As measured, CaCrO4 (I41/amd) at ambient pressure has a bulk modulus of 103.7 GPa. At the DFT-PBEsol level, tetragonal CaCrO₄ [I4₁/amd] (at 5 GPa) shows a bulk modulus B_0 of 106 GPa.
At the DFT-PBEsol level, trigonal TaCo₂P₂ [P3̄m1] shows a bulk modulus B_0 of 231 GPa.
At the WC level, Sr2ZnSe2F2 [P-4m2] shows a bulk modulus B_0 of 59 GPa.
According to DFT-PBEsol, orthorhombic Pt₂SeS [Fmmm] has a bulk modulus B_0 of 132 GPa.
According to PET-OMat-S (machine-learned potential), tetragonal GeMo₂SiSb₂ [P4̄m2] has a bulk modulus B_0 of 129 GPa.
At the PET-MAD-S 1.6 (machine-learned potential) level, tetragonal TaTiSi [I4/mmm] shows a bulk modulus B_0 of 153 GPa.
According to vdW-DF2, cubic NaSrZnBi [F4̄3m] has a bulk modulus B_0 of 23 GPa.
At the DFT-PBEsol level, orthorhombic Hg₂Mg₂S₃Se [Pmm2] shows a bulk modulus B_0 of 56 GPa.
At the PET-OMat-S (machine-learned potential) level, YFeAl2 [Cmcm] shows a bulk modulus B_0 of 83 GPa.
At the DFT-PBEsol level, VW [Fd-3m] shows a bulk modulus B_0 of 260 GPa.
According to SevenNet-l3i5 (machine-learned potential), Al4NiZn3 [P4/mmm] has a bulk modulus B_0 of 95 GPa.
According to HSEsol, orthorhombic ReCoB₂ [Amm2] has a bulk modulus B_0 of 371 GPa.
At the PET-OMAD-S (machine-learned potential) level, orthorhombic Ti₂SnGeO₈ [Cmmm] shows a bulk modulus B_0 of 207 GPa.
According to DFT-r2SCAN, CaTl2Br4 [C2/m] has a bulk modulus B_0 of 13 GPa.
According to MACE-MPA-0 (machine-learned potential), trigonal Cu₃Rh₄Ge₂ [P3̄m1] has a bulk modulus B_0 of 185 GPa.
At the rVV10 level, monoclinic VPb₂I₆ [C2/m] shows a bulk modulus B_0 of 18 GPa.